Calculated properties

| formula | case | theory | remark | ΔE_f per adsorbate at 0.7 nm^-2 vs. CH4(g) and H2(g), mean [eV] | ΔE_f per adsorbate at 2.1 nm^-2 vs. CH4(g) and H2(g), mean [eV] | ΔE_f per adsorbate at 3.6 nm^-2 vs. CH4(g) and H2(g), mean [eV] | ΔE_f per adsorbate at 4.3 nm^-2 vs. CH4(g) and H2(g), mean [eV] | ΔE_f per adsorbate at 5.0 nm^-2 vs. CH4(g) and H2(g), mean [eV] | ΔE_f per adsorbate at 6.4 nm^-2 vs. CH4(g) and H2(g), mean [eV] |
|---|---|---|---|---|---|---|---|---|---|
| adlayer of C2H5 on Al/Cu-terminated θ-CuAl2(101) | 1.41 nm² cell | optB88-vdW//rev-vdW-DF2 | not checked against measurements | 0.90 | 0.88 | 0.89 | 0.89 | 0.95 | 1.06 |